{"formula": "free pair of neutral copper and tungsten atoms", "case": "lowest electronic state found, head-on collision, vs. center-of-mass energy", "xc": "scalar-relativistic LDA", "remark": "not checked against measurements", "closest-approach distance at 300 eV [Å]": 0.858, "closest-approach distance at 1000 eV [Å]": 0.649, "closest-approach distance at 3000 eV [Å]": 0.4753}